DFT results

- amorphous mixed oxide of indium, gallium and zinc in the atomic proportions 5:1:3, In atom (bonded to 6 O; 3.50 Å from the defect) at interstitial H (charge -1; as a hydroxyl; nearest metals Zn at 2.3 Å, Zn at 2.6 Å, Zn at 2.6 Å, In at 2.7 Å and Ga at 3.0 Å): LAK on r2SCAN geometries (remark: such values missed their lab check, which had only other elements; a learned potential made the glass; it may ionize in a larger cell; metals trap two of the electrons, and in HSE06 such forms are almost never as stable as charge +1) QCC C_Q for In-115 -140 MHz